At the WC level, Mo3WTi2C6 in P-3m1 shows a density of states within about 0.4 eV of the Fermi level of 0.463 states/eV per atom.
According to OFR2, MgMnRu4Ga2 in P4/mmm (P4/mmm order with 33% unlike pairs) has a density of states within about 0.4 eV of the Fermi level of 0.838 states/eV per atom, a spin polarisation near the Fermi level of 13.31 % and a largest spin moment on one atom of 2.667 μB.
According to DFT (r2SCAN), Al3Cu7Ru2 in I-4m2 (+1% biaxial strain in the (001) plane) has a density of states within about 0.4 eV of the Fermi level of 0.382 states/eV per atom, a spin polarisation near the Fermi level of -11.44 %, a largest spin moment on one atom of 0.686 μB, an energy relative to the unstrained cell of 0.539 meV/atom and a mean in-plane stress, positive in tension of 0.763 GPa.
According to hybrid DFT (HSE06), Ni2Si in Pnma (-2.25% biaxial strain in the (100) plane, other dimensions held) has a density of states within about 0.4 eV of the Fermi level of 0.245 states/eV per atom, an energy relative to the unstrained cell of 18.84 meV/atom and a mean in-plane stress, positive in tension of -13.45 GPa.
At the AM05 level, CaGaO8P2 in C2/m (on the lattice of BaGaP2O8) shows a density of states within about 0.4 eV of the Fermi level of 0.663 states/eV per atom.
At the DFT (PBEsol) level, CdMgNSc in P21/m (Pm order with 56% unlike pairs) shows a density of states within about 0.4 eV of the Fermi level of 0.572 states/eV per atom and an energy relative to the P2/m order of 3.863 meV/atom.
According to optB88-vdW, TaNbC2 in P2/m (P2/m order) has a density of states within about 0.4 eV of the Fermi level of 0.339 states/eV per atom.
At the DFT (r2SCAN) level, IrNi2PtSc2 in C2/m shows a density of states within about 0.4 eV of the Fermi level of 0.839 states/eV per atom.
According to DFT (PBEsol), Mo2NbW8 in C2/m (at 6 GPa) has a density of states within about 0.4 eV of the Fermi level of 0.462 states/eV per atom.
At the MS-PBEl level, InSb in Cmcm shows a density of states within about 0.4 eV of the Fermi level of 0.397 states/eV per atom.
At the r2SCAN+rVV10 level, Al8CoIrPt4 in C2/m (-0.8% biaxial strain in the (010) plane) shows a density of states within about 0.4 eV of the Fermi level of 0.170 states/eV per atom.
At the BEEF-vdW level, HfPt2S10Ta2 in C2/m (+1.5% biaxial strain in the (001) plane) shows a density of states within about 0.4 eV of the Fermi level of 0.314 states/eV per atom.
According to SG4, BaSrCdLaTe4 in P2/m (remark: doubtful: the average over energy may be far from the value at the Fermi level itself, and can even change the other way) has a density of states within about 0.4 eV of the Fermi level of 0.457 states/eV per atom.
At the MS-PBEl level, S6Y5 in C2/m (+2.25% shear strain between [010] and [001]) shows a density of states within about 0.4 eV of the Fermi level of 0.350 states/eV per atom.
According to rev-vdW-DF2, Mo3NbSe7Te in P3m1 has a density of states within about 0.4 eV of the Fermi level of 0.294 states/eV per atom.
According to vdW-DF-C09, Sc3Nb3Rh4In6 in Amm2 has a density of states within about 0.4 eV of the Fermi level of 0.614 states/eV per atom.
According to DFT (PBEsol), Y3Cd2Al7 in R-3m has a density of states within about 0.4 eV of the Fermi level of 0.362 states/eV per atom.
According to DFT (r2SCAN), SnPt3Te8 in P2/m (-4.5% biaxial strain in the (010) plane, other dimensions held) has a density of states within about 0.4 eV of the Fermi level of 0.329 states/eV per atom, an energy relative to the unstrained cell of 39.82 meV/atom and a mean in-plane stress, positive in tension of -5.770 GPa.
According to DFT (PBEsol), N6TaW4Zr in P-6m2 has a density of states within about 0.4 eV of the Fermi level of 0.406 states/eV per atom.
According to DFT (PBEsol), BaO8V3 in C2/m (-1% biaxial strain in the (001) plane) (remark: doubtful: the average over energy may be far from the value at the Fermi level itself, and can even change the other way) has a density of states within about 0.4 eV of the Fermi level of 0.311 states/eV per atom.
At the DFT (PBEsol) level, HfMo2O8Ta in C2/m shows a density of states within about 0.4 eV of the Fermi level of 0.364 states/eV per atom, a spin polarisation near the Fermi level of 73.47 % and a largest spin moment on one atom of 2.010 μB.
At the HSE06+D3(BJ) level, NbSe7Sn3Te in P3m1 shows a density of states within about 0.4 eV of the Fermi level of 0.385 states/eV per atom.
At the hybrid DFT (HSE06) level, La4S7Sb in P-4m2 shows a density of states within about 0.4 eV of the Fermi level of 0.180 states/eV per atom.
According to HSE06+D3(BJ), LuSe5 in Cmcm (at 3 GPa) has a density of states within about 0.4 eV of the Fermi level of 0.319 states/eV per atom.
At the DFT (r2SCAN) level, Y5Zn6Zr in Immm shows a density of states within about 0.4 eV of the Fermi level of 0.774 states/eV per atom.
At the DFT (r2SCAN) level, Mn6B2Si in Immm shows a density of states within about 0.4 eV of the Fermi level of 1.031 states/eV per atom.
At the HISS level, Sc3CoAg2 in Cmmm (+2.4% biaxial strain in the (001) plane) shows a density of states within about 0.4 eV of the Fermi level of 0.507 states/eV per atom, an energy relative to the unstrained cell of 7.269 meV/atom and a mean in-plane stress, positive in tension of 2.721 GPa.
At the DFT (PBEsol) level, Y8Fe2InGa5 in I4/mmm shows a density of states within about 0.4 eV of the Fermi level of 0.805 states/eV per atom, a spin polarisation near the Fermi level of -29.56 %, a shear modulus (Hill average) of 34.36 GPa, a Young's modulus (Hill average) of 88.69 GPa, an elastic constant C11 of 130.2 GPa and an elastic constant C12 of 25.52 GPa.
At the DFT (PBEsol) level, La6GdSe8 in Fm-3m (-3.6% biaxial strain in the (001) plane) shows a density of states within about 0.4 eV of the Fermi level of 0.760 states/eV per atom, a spin polarisation near the Fermi level of -38.21 %, a largest spin moment on one atom of 6.896 μB, an energy relative to the unstrained cell of 45.99 meV/atom and a mean in-plane stress, positive in tension of -7.889 GPa.
According to DFT (PBEsol), WTi2VO8 in P2/m has a density of states within about 0.4 eV of the Fermi level of 0.465 states/eV per atom, a spin polarisation near the Fermi level of 43.84 % and a largest spin moment on one atom of 1.479 μB.
According to BLYP, AgCo7CuSn3 in Imm2 has a density of states within about 0.4 eV of the Fermi level of 1.165 states/eV per atom, a spin polarisation near the Fermi level of -61.62 % and a largest spin moment on one atom of 1.623 μB.
According to optPBE-vdW, Au2Ba3P4Zn2 in P-3m1 (-3% biaxial strain in the (0001) plane, other dimensions held) has a density of states within about 0.4 eV of the Fermi level of 0.189 states/eV per atom and a mean in-plane stress, positive in tension of -4.794 GPa.